Computed values

unsupported 4-cation-layer (001) slab cleaved from ferroelectric o-Hf0.5Zr0.5O2 (Pca21), polarization along c, alternating Hf and Zr planes, 1×2 supercell, 1 O²⁻ moved from the negative to the positive surface per 53 Å² cell; one-shot HSE06 on r2SCAN+rVV10 orbitals and geometries (remark: not checked against measurements; it may have no barrier to the lower form; only metastable; the k-mesh can miss a band edge); E_vac − E_CBM(bulk) at the positive polar face 2.61 eV
a free-standing (001) film of 10 cation layers cut from rutile (P42/mnm) SnO2, with 1 HF taken up on each face per 23 Å² cell; r2SCAN+rVV10 (remark: not checked against measurements; sensitive to the arrangement of H; the k-mesh can miss a band edge); bulk-referenced EA on the higher-vacuum-level side of the slab 6.73 eV; E_ea relative to the bulk conduction-band edge (face with the lower vacuum energy) 6.67 eV
free-standing (112) slab of tetragonal (P42/nmc) HfO2 with 8 cation layers, O exchanged for NH on both surfaces at 1 per 36 Å² each, indexed to lattice parameters 3.6, 3.6 and 5.2 Å; HSE06 on r2SCAN+rVV10 geometries (remark: not checked against measurements; it may have no barrier to the lower form; sensitive to the arrangement of H; only metastable; the k-mesh can miss a band edge); E_vac − E_CBM averaged over both faces 1.25 eV; calculated energy gap (counting any surface states) 5.25 eV
a free-standing (100) film of 6 cation layers cut from cubic (fluorite, Fm-3m) CeO2, at -2% biaxial strain, bare; HSE06 on r2SCAN+rVV10 geometries (remark: not checked against measurements; the k-mesh can miss a band edge); bulk-referenced electron affinity (average of the two surfaces) 4.79 eV
unsupported 10-cation-layer (011) slab cleaved from ferroelectric o-ZrO2 (Pca21), without surface passivation, polar axis along [001]; r2SCAN+rVV10 (remark: not checked against measurements; it may have no barrier to the lower form; only metastable; the k-mesh can miss a band edge); E_vac − E_CBM(bulk) at the positive polar face 1.05 eV; bulk-referenced electron affinity (negative polarization face) 2.99 eV